sapphire (Al2O3), substitutional Si on the Al site, charge state +1, C3 symmetry / PBEsol at r2SCAN's lattice / average distance between the defect Si atom and 3 neighboring O atoms 1.771 Å
monoclinic HfO2 (space group P21/c, #14), substitutional Si on the Hf site complexed with substitutional Ti on the Hf site, charge state 0, C1 symmetry / PBEsol at r2SCAN's lattice / average distance between the defect Si atom and 3 neighboring O atoms 1.681 Å